First-principles data

## CAN-type SiO2 at 440 K and 8 bar
PBE-D3(BJ) results
lattice energy relative to the quartz form: 10.4 kJ/mol per T